{"compound": "KBa2AsBr2", "space_group": "Amm2", "system": "Ca substituting for Ba, 1 in 8", "method": "MACE-MPA-0 (machine-learned potential)", "substitution energy [eV]": 0.28}
{"compound": "ordered InP0.75As0.25", "space_group": "P1, no. 1", "system": "indium-site lead (site 1 of 4), 1 out of 16", "method": "PBEsol", "remark": "doubtful", "substitution energy [eV]": 1.31}
{"compound": "Mg2SiO4", "space_group": "P-3m1", "system": "F substituting for O (site 1 of 2), 1 in 24", "method": "PBEsol", "substitution energy [eV]": 2.93}
{"compound": "ordered Ge0.5Si4.5C", "space_group": "Cm, no. 8", "system": "silicon-site aluminum (site 4 of 9), 1 out of 18", "method": "optB88-vdW", "substitution energy [eV]": 0.07}
{"compound": "Sc2CuS3Se", "space_group": "P-6m2, no. 187", "system": "selenium-site bromine, 1 out of 4", "method": "PBE+D3(BJ)", "substitution energy [eV]": 0.41}
{"compound": "ordered Sn0.2Si0.8C", "space_group": "R3m, no. 160", "system": "tin-site gallium, 1 out of 4", "method": "PBE", "remark": "doubtful", "substitution energy [eV]": -1.31}
{"compound": "orthorhombic PtSi", "space_group": "Pnma", "system": "Au substituting for Pt, 1 in 16", "method": "LDA", "remark": "doubtful: it includes the strain energy of another functional's geometry", "substitution energy [eV]": 1.84}
{"compound": "gamma-Fe2SiO4", "system": "silicon-site niobium, 1 out of 4", "method": "LDA", "remark": "doubtful", "substitution energy [eV]": 0.67}